MnAu12Ag3 (P4/mmm), neutral Ag vacancy (site 1 of 2), 32-atom cell, from the pure elements by r2SCAN+rVV10 (remark: doubtful: it includes the strain energy of another functional's geometry) => formation energy 0.90 eV
TaMoCo5Al (Amm2), neutral Co-on-Mo antisite, 32-atom cell, from the pure elements by GGA-PBEsol => formation energy 0.65 eV
WMoS3Se (Imm2), neutral W vacancy, 24-atom cell, μi = μi(pure element) by HSE06+D3(BJ) (remark: doubtful: it includes the strain energy of another functional's geometry) => formation energy 6.11 eV
Ti-W-In compound Ti2WIn (P4/mmm), neutral W on the In site, 32-atom cell, μi = μi(pure element) by PET-OMat-S (machine-learned potential) => formation energy 1.31 eV